{"compound": "amorphous SiO₂ surface bearing 4.1 OH groups per nm²", "system": "trichloro(cyclopentadienyl)hafnium adsorbed, 1.45 nm² of surface per supercell", "method": "r²SCAN+rVV10", "remark": "not checked against measurements; one patch of a glass that a learned potential made; the slab has a lower form", "energy change on adsorption of the intact molecule (negative if bound) [eV]": -1.14}
{"compound": "Y substituting for Hf paired with an O vacancy at the 180° domain wall on (100) in polar orthorhombic (Pca2₁) Hf₀.₅Zr₀.₅O₂", "system": "flipped tetragonal pattern, in-register polar layers, cation layers alternate along c, pair at (0, 0, 0) and (0.25, -0.25, -0.25) of nonpolar parent cell, total charge +1, O site CN 3, DW area 51 Å²/pair", "method": "r²SCAN+rVV10", "remark": "the defect changes its form as the wall passes", "shortest bond length of Y at its most favourable position at the domain wall [Å]": 2.13, "Bader charge of Y at its most stable site at the domain wall [e]": 2.23, "shortest yttrium bond in the energetically preferred domain [Å]": 2.11, "AIM charge of Y (Bader partitioning) in the domain of lowest energy [e]": 2.23}